Calculated properties

According to r2SCAN+rVV10, the reaction H* + H* → H2(g) (recombinative desorption) with one atom from each of two neighbouring top atoms that aren't dimerised (SiH-H and SiH-H) on H-covered Si(001)-2×1, strained by +1.5% in its plane (2.44 nm² cell) (remark: this method missed its lab check on barriers; a lower path may exist) has an activation barrier of 2.70 eV and a reverse barrier (from the adsorbed products) of 2.48 eV.

According to HSE06-D3(BJ)//r2SCAN+rVV10, the reaction Ru(CO)3(tmm·H)* + H2 → Ru(CO)2(tmm·H)(H2)* + CO on β-Si3N4(0001) with 6.0 OH and 6.0 NH per nm², carrying the product of O-H* + Ru(tmm)(CO)3 → O-Ru(CO)3(tmm·H)* (1.50 nm² cell) (remark: not checked against measurements; a lower path may exist; the ligand could probably leave far faster unaided; the slab has a lower form) has an activation barrier (from the adsorbed state) of 1.06 eV and a transition-state energy (relative to the separated reactants) of 0.97 eV.

At the ωB97M-V//r2SCAN+rVV10 level, the ligand transfer F* + Ga(NMe2)3 → NMe2* + GaF(NMe2)2, which hands NMe2 to a top Hf atom (originally bonded to 5 F and 1 O) on amorphous HfO2 film surface carrying 6.7 fluorine atoms per nm² (1.19 nm² cell) (remark: r2SCAN+rVV10 missed its lab check on barriers; a higher saddle may lie on the way; a lower path may exist; one patch of a glass that a learned potential made; the surface is metastable, as it has a lower form) shows an activation barrier (from the adsorbed state) of 1.96 eV, a transition-state energy (relative to the separated reactants) of -0.60 eV and a reverse barrier (from the adsorbed products) of 0.48 eV.

At the HSE06-D3(BJ)//r2SCAN+rVV10 with a ωB97M-V cluster correction level, the reaction Ge2H6(g) → GeH3* + GeH3* (dissociative adsorption) at the two atoms of one dimer (bare Si and bare Si) on Si0.25Ge0.75(001)-(2×1) with H background coverage around the reaction site (2.51 nm² cell) (remark: r2SCAN+rVV10 missed its lab check on barriers; a lower path may exist; one random arrangement of the alloy) shows an activation barrier (from the adsorbed state) of 0.87 eV, a transition-state energy (relative to the separated reactants) of 0.22 eV and an overall barrier (largest rise from any state to a later one) of 0.87 eV.

According to r2SCAN+rVV10, the etch step *Zn + *OH + HF(g) → *Zn-F + H2O(g) (HF turning OH into H2O) on hydroxylated wurtzite ZnO(0001), with 5.6 bridging OH per nm² (1.08 nm² cell) (remark: not checked against measurements; a higher saddle may lie on the way; the polar slab has an unscreened field; the saddle covers only a later part of the step) has an activation barrier (from the start of the path) of 0.19 eV, a transition-state energy (relative to the separated reactants) of -1.24 eV and an overall barrier (largest rise from any state to a later one, desorption included) of 0.98 eV.

According to ωB97M-V//r2SCAN+rVV10, the reaction PH2(tBu) → C4H10P* + H* (by P-H scission, with the H going to the surface's O, opening one of the surface's Si-O bonds; PH2(tBu) = (tert-butyl)phosphine) on model SiOCH: methylated a-SiO2, 2.8 Si-CH3 nm⁻², 1.4 OH nm⁻² (1.45 nm² cell) (remark: r2SCAN+rVV10 missed its lab check on barriers; one patch of a glass that a learned potential made; the slab may have a lower form) has an activation barrier (from the adsorbed state) of 3.13 eV and a transition-state energy (relative to the separated reactants) of 2.45 eV.

At the HSE06-D3(BJ)//r2SCAN+rVV10 level, the reaction O-H* + MoF6 → O-MoF5* + HF on 4H-SiC(0001), with one OH on each top Si atom (0.98 nm² cell) (remark: r2SCAN+rVV10 missed its lab check on barriers; a higher saddle may lie on the way; an electron probably moves on adsorption; its electronic state is in doubt; on the hexagonally stacked one of this polytype's two terraces) shows an activation barrier (from the adsorbed state) of 0.18 eV.

At the rev-vdW-DF2//r2SCAN+rVV10 level, the etch step (*Ge)2(*GeH)GeF + H2O(g) → (*Ge)(*GeH)GeF(OH) + *GeH (H2O breaking the Ge-Ge back bond) on (2×1) Ge(100) with one hydrogen atom chemisorbed on each atom of the surface dimers (1.28 nm² cell) (remark: r2SCAN+rVV10 missed its lab check on barriers) shows an activation barrier (from the adsorbed state) of 1.58 eV, a transition-state energy (relative to the separated reactants) of 1.16 eV and a reverse barrier of 0.79 eV.

According to rev-vdW-DF2//r2SCAN+rVV10, the reaction MoCl5 → MoCl5* (between the inhibitors) at a full inhibitor layer of ethanol (bound by EtOH → C2H5O* + ½ H2; 6.7 per nm²) on clean W(110) (1.48 nm² cell) (remark: not checked against measurements; the adsorbed precursor is ionized, so this holds only at about one per cell; the inhibitors move aside, over an unknown barrier; the top may be a constrained point on the way into the layer) has an activation barrier (from the adsorbed state) of 1.85 eV.

At the rev-vdW-DF2//r2SCAN+rVV10 level, the reaction O-H* + HfCl4 → O-HfCl3* + HCl on O-terminated TiN(111) with 1 ML O on the sites of the next N layer and H on 1/3 of the O atoms (0.93 nm² cell) (remark: r2SCAN+rVV10 missed its lab check on barriers; a higher saddle may lie on the way; includes a surface proton's move; other bonds change too) shows an activation barrier (from the adsorbed state) of 0.25 eV.

At the rev-vdW-DF2//r2SCAN+rVV10 level, the reaction SiMe2(C2H4CF3)(NMe2) → SiMe2(C2H4CF3)* + NMe2* (SiMe2(C2H4CF3)(NMe2) = (dimethylamino)dimethyl(3,3,3-trifluoropropyl)silane) on clean Ru(0001) (1.01 nm² cell) (remark: r2SCAN+rVV10 missed its lab check on barriers; crowded by its periodic images) shows an activation barrier (from the adsorbed state) of 1.07 eV and a transition-state energy (relative to the separated reactants) of -0.16 eV.

At the HSE06-D3(BJ)//r2SCAN+rVV10 level, the reaction SiH2Cl* → SiH2* + Cl* (decomposition of an adsorbed fragment; the group's Cl moves to a surface Si atom that is three or more bonds from its site, and its Si atom bonds to a surface Si atom that is two bonds from its site) at the two atoms of one dimer (Si-SiH2Cl and Si-Cl) on otherwise clean Si(001)-(2×1) with one subsurface Ge atom directly below the reaction site (2.36 nm² cell) (remark: r2SCAN+rVV10 missed its lab check on barriers; a state with two lone dangling bonds may have a lower, spin-polarized form) shows an activation barrier of 0.62 eV and a reverse barrier of 1.25 eV.

At the rev-vdW-DF2//r2SCAN+rVV10 level, the reaction N-H* + MoO2Cl2 → N-MoO2Cl* + HCl (first ligand exchange) on AlN(10-10), with one NH2 on each top Al and one H on each top N (0.93 nm² cell) (remark: r2SCAN+rVV10 missed its lab check on barriers; a lower path may exist) shows an activation barrier (from the adsorbed state) of 0.57 eV, a transition-state energy (relative to the separated reactants) of -0.79 eV, a reverse barrier (from the adsorbed products) of 0.53 eV and an overall barrier (largest rise from any state to a later one, desorption included) of 1.29 eV.

According to HSE06-D3(BJ)//r2SCAN+rVV10, the ligand transfer F* + Hacac → acac* + HF, which hands acac to a top Al atom (originally bonded to 3 O and 3 F) on fluorinated α-Al2O3(0001), θ(F) = 15.3 nm⁻² (1.37 nm² cell) (remark: r2SCAN+rVV10 missed its lab check on barriers; a higher saddle may lie on the way; a lower path may exist; a surface atom is also pulled from its site; the saddle may be that of another motion) has an activation barrier (from the adsorbed state) of 2.18 eV, a transition-state energy (relative to the separated reactants) of 1.67 eV and a reverse barrier (from the adsorbed products) of 0.01 eV.

According to r2SCAN+rVV10, the ligand transfer F* + SiHCl(CH3)2 → Cl* + SiHF(CH3)2, which hands Cl to a top Ga atom (originally bonded to 5 F) on 5-coordinated surface site of GaF3 (01-12) (2.01 nm² cell) (remark: this method missed its lab check on barriers) has an activation barrier (from the adsorbed state) of 0.49 eV, a transition-state energy (relative to the separated reactants) of -0.68 eV and a reverse barrier (from the adsorbed products) of 0.72 eV.

At the HSE06-D3(BJ)//r2SCAN+rVV10 level, the ligand transfer F* + HCl → Cl* + HF, which hands Cl to a top Hf atom (originally bonded to 6 F) on HfF4(100) (1.52 nm² cell) (remark: r2SCAN+rVV10 missed its lab check on barriers) shows an activation barrier (from the adsorbed state) of 0.59 eV, a transition-state energy (relative to the separated reactants) of -0.01 eV, a reverse barrier (from the adsorbed products) of 0.23 eV and an overall barrier (largest rise from any state to a later one, desorption included) of 0.75 eV.